According to DFT (PBEsol), CoNiGeSi (P21/m) has a lowest zone-centre optic mode frequency (negative when imaginary) of 123.9 1/cm.